Calculated properties

We ran DFT (r2SCAN) on O-deficient, Al-doped monoclinic HfO2 (P21/c), 12.5% of cation sites holding Al and 3.12% of O sites empty for charge neutrality (coherent with the (111) plane of the polar phase at 0% biaxial strain, in its own most stable orientation, one SQS supercell (Hf28Al4O62)) (remark: not checked against measurements) and found that its calculated band-gap energy (counting any defect levels) is 4.3 eV.